DFT results

| Crystal | Space group | Method | DOS near E_F (about ±0.4 eV) [states/eV per atom] |
|---|---|---|---|
| L12 ZnPt3 | Pm-3m, cubic | DFT (PBE) | 0.758 |